Computed values

Ti3Si3N8 (P-6)
functional: PET-OMat-S+D3(BJ) (machine-learned potential)
elastic constant C44: 47.36 GPa
Poisson's ratio (Hill average): 0.362
longitudinal speed of sound in a polycrystal: 8.630 km/s
transverse speed of sound in a polycrystal: 4.012 km/s
elastic Debye temperature: 586.2 K

CrFePt3Ni3 (P-4m2)
functional: MACE-MPA-0 (machine-learned potential)
elastic constant C44: 115.8 GPa
Poisson's ratio (Hill average): 0.311
longitudinal speed of sound in a polycrystal: 4.973 km/s
transverse speed of sound in a polycrystal: 2.605 km/s
elastic Debye temperature: 366.2 K

Ga4Se3S (P3m1)
functional: PET-OMAD-S+D3(BJ) (machine-learned potential)
elastic constant C44: 14.86 GPa
Poisson's ratio (Hill average): 0.238

CdHgZnS3 (cadmium mercury zinc sulfide) (P3m1)
functional: PET-MAD-S 1.6 (machine-learned potential)
elastic constant C44: 16.16 GPa
Poisson's ratio (Hill average): 0.365
longitudinal speed of sound in a polycrystal: 3.935 km/s
transverse speed of sound in a polycrystal: 1.813 km/s
elastic Debye temperature: 212.1 K

PbGeCO (P3m1)
functional: MACE-MPA-0+D3(BJ) (machine-learned potential)
elastic constant C44: 11.29 GPa
Poisson's ratio (Hill average): 0.375

intermetallic Li4CoZnIn2 (R3m)
functional: MACE-MPA-0 (machine-learned potential)
elastic constant C44: 26.72 GPa

TiSi3C4 (P3m1)
functional: PET-OMat-S (machine-learned potential)
elastic constant C44: 71.62 GPa
Poisson's ratio (Hill average): 0.252
longitudinal speed of sound in a polycrystal: 10.07 km/s
transverse speed of sound in a polycrystal: 5.801 km/s
elastic Debye temperature: 857.5 K

Y2ZnO4 (yttrium zinc oxide) (R3m)
functional: MACE-MPA-0 (machine-learned potential)
elastic constant C44: 49.20 GPa
Poisson's ratio (Hill average): 0.339
longitudinal speed of sound in a polycrystal: 6.072 km/s
transverse speed of sound in a polycrystal: 2.996 km/s
elastic Debye temperature: 407.0 K

MnTi2HfO6 (manganese titanium hafnium oxide) (R3)
functional: PET-OMat-S (machine-learned potential)
elastic constant C44: 63.52 GPa
Poisson's ratio (Hill average): 0.334
longitudinal speed of sound in a polycrystal: 6.480 km/s
transverse speed of sound in a polycrystal: 3.237 km/s
elastic Debye temperature: 479.2 K

Ti3Co3Ge2Si (P-6)
functional: MACE-MPA-0 (machine-learned potential)
elastic constant C44: 106.7 GPa
Poisson's ratio (Hill average): 0.324
longitudinal speed of sound in a polycrystal: 6.412 km/s
transverse speed of sound in a polycrystal: 3.269 km/s
elastic Debye temperature: 457.6 K

TiNb3WC5 (titanium niobium tungsten carbide) (R3m)
functional: PET-MAD-S 1.6 (machine-learned potential)
elastic constant C44: 194.2 GPa
Poisson's ratio (Hill average): 0.262
longitudinal speed of sound in a polycrystal: 7.302 km/s
transverse speed of sound in a polycrystal: 4.149 km/s
elastic Debye temperature: 619.5 K

AlInN2 (R-3m)
functional: PET-MAD-S 1.6 (machine-learned potential)
elastic constant C44: 126.3 GPa
Poisson's ratio (Hill average): 0.253
longitudinal speed of sound in a polycrystal: 7.695 km/s
transverse speed of sound in a polycrystal: 4.428 km/s
elastic Debye temperature: 671.3 K